Q: What does r2SCAN meta-GGA give for Ta3MoCo3Al (P-6m2)?
A: The volume is 15 Å³ per atom.

Task: estimate the SevenNet-l3i5 (machine-learned potential) result for HfSi3O8 (C2/m).
Answer: volume 9 Å³ per atom

Q: What does HSE06 hybrid DFT give for PdAg4Zn4 (I4/mmm)?
A: The volume is 16 Å³ per atom.

Task: estimate the HSE06 hybrid DFT result for LaOs2Cd2C (P4/mmm).
Answer: volume 18 Å³ per atom

Task: estimate the r2SCAN meta-GGA result for MgCd2Zn3S6 (P3m1).
Answer: volume 22 Å³ per atom

Task: estimate the MEAM (force field) result for Mn2FeCo (Amm2) (+1% biaxial strain parallel to (001)).
Answer: volume 12 Å³ per atom

Task: estimate the rVV10 result for TiMoS3Se (R3m).
Answer: volume 20 Å³ per atom

Q: What does r2SCAN meta-GGA give for Pb2SnSiSb4 (I-4) (under 3 GPa pressure)?
A: The volume is 27 Å³ per atom.